Compound; Case; Theory; e²qQ/h for ²³Na [MHz]; Quadrupole asymmetry parameter; Spin-up minus spin-down electron count in the atom's Voronoi cell [electrons]; Ns↑ − Ns↓ in the atom's PAW sphere [electrons]; Atomic p spin population ρp (PAW sphere) [electrons]
sapphire (Al2O3); Na dopant on an Al site (Na_Al), charge 0, spin 1, about C1 symmetry, nucleus: Na with 6 O at 2.04 to 2.24 Å, part of the defect, 2.1 Å from the atom with the most spin; hybrid DFT (HSE06); -5.73; 0.29; 0.026; 0.002; 0.010